CaTiO3 [R-3] by HSE06, on the structure from r²SCAN => optical dielectric constant ε∞ calculated with HSE06 4.06; vs measured: CaTiO3 (Pnma): electronic permittivity = 6 (from n squared)
Ta2Li4O7 [P-1] by HSE06, on the structure from r²SCAN => optical dielectric constant ε∞ calculated with HSE06 3.49
GaN [I432] by HSE06, on the structure from r²SCAN => optical dielectric constant ε∞ calculated with HSE06 3.77; vs measured: GaN (P63mc): electronic permittivity = 5.35
SrGeO3 [P-1] by HSE06, on the structure from r²SCAN => optical dielectric constant ε∞ calculated with HSE06 2.90
BiSb [P63mc] by HSE06, on the structure from r²SCAN+rVV10 => optical dielectric constant ε∞ calculated with HSE06 10.84
IrAsS [Pbca] by HSE06, on the structure from r²SCAN+rVV10 => optical dielectric constant ε∞ calculated with HSE06 12.55
K3V4O10(BO3) [P3] by HSE06, on the structure from HSEsol => optical dielectric constant ε∞ calculated with HSE06 3.46
SnAlF5 [C2/m] by HSE06, on the structure from r²SCAN => optical dielectric constant ε∞ calculated with HSE06 2.45